## KNaZn2Sb2 [P-3m1]
DFT-PBEsol results
elastic constant C13: 10.05 GPa
elastic constant C33: 23.70 GPa
elastic constant C44: 13.32 GPa
Poisson's ratio (Hill average): 0.210
longitudinal speed of sound in a polycrystal: 3.577 km/s
transverse speed of sound in a polycrystal: 2.167 km/s

## ScHfZnSn [P4mm]
DFT-PBEsol results
elastic constant C13: 74.61 GPa
elastic constant C33: 130.9 GPa
elastic constant C44: 42.96 GPa
Drude plasma energy (mean over directions): 3.917 eV
Drude plasma energy (in the basal plane): 4.270 eV
Drude plasma energy (along c): 3.094 eV